Simulation summary

PBEsol run on Bi₂FeAlS₆ (R3, #146) finished: total magnetic moment per atom = 0.50 μB per atom
PBEsol run on CrVO4 (Cmmm) finished: total magnetic moment per atom = 0.50 μB per atom
HSE06 run on In2FeF4 (I4/mmm) finished: total magnetic moment per atom = 0.57 μB per atom
WC run on LaCrGe₂ (Cmcm, #63) finished: total magnetic moment per atom = 0.86 μB per atom
AM05 run on CrSi (chromium monosilicide) (P6₃/mmc, #194) finished: total magnetic moment per atom = 0.83 μB per atom
PBE run on Heusler Ni₂MnSn finished: total magnetic moment per atom = 1.02 μB per atom [experiment: saturation moment per atom = 1.05 μB (L21, spontaneous magnetisation at 4.2 or 5 K)]
PBE run on Fe₂Ni (P3̄m1, #164) finished: total magnetic moment per atom = 1.95 μB per atom
RPBE run on MnPS₃ (manganese thiophosphate) (C2/m, #12) (remark: not the ground state) finished: total magnetic moment per atom = 0.99 μB per atom